Computed values

compound  space group  theory  mean electron effective mass [electron masses]
Sr<sub>2</sub>NCl<sub>3</sub>  C2/m  r2SCAN+rVV10  11.00
CrNbO<sub>4</sub>  I-4m2  r2SCAN+U  0.57
BaSnP<sub>2</sub>Se<sub>8</sub>  P-3  r2SCAN+rVV10  0.17
DyTa<sub>7</sub>O<sub>19</sub>  P-6c2  r2SCAN  3.00
SrYb(CN<sub>2</sub>)Br<sub>2</sub>  Cm  r2SCAN  0.45
Rb<sub>3</sub>Ca(PO<sub>4</sub>)<sub>2</sub>  C2/m  r2SCAN  1.30
AgScSe<sub>2</sub>  P2<sub>1</sub>2<sub>1</sub>2<sub>1</sub>  r2SCAN  1.40
beta-NaLiSO<sub>4</sub>  -  r2SCAN  0.58
LiMnP2O7  C2  r2SCAN+U  1.00
Ba5Sn2As6  Pbam  r2SCAN+rVV10  0.21
BaHgP<sub>2</sub>O<sub>7</sub>  P-1  r2SCAN  0.66
Ca<sub>3</sub>NpN<sub>4</sub>  I4/mmm  r2SCAN  4.40
C<sub>11</sub>H<sub>9</sub>NO<sub>2</sub>Se  P-1  r2SCAN+rVV10  8.20
Rb<sub>2</sub>PbPuTe<sub>4</sub>  P2/m  r2SCAN+rVV10  7.10
Na<sub>2</sub>NdPmTe<sub>4</sub>  P2/m  r2SCAN+rVV10  0.45
Na<sub>6</sub>CrP<sub>4</sub>  P6<sub>3</sub>mc  r2SCAN  2.90